Formula  Space group  Case  Theory  Remark  Result
La₂AuZnSi₂ (112̄0) surface  P6̄m2  8.5 Å film  HSEsol  -  work function φ 3.61 eV
Ag₅CuAl₄  Pm  neutral silver vacancy defect (site 5 of 5), 40-atom cell, from the pure elements  HSE06  doubtful: it includes the strain energy of another functional's geometry  formation energy 0.84 eV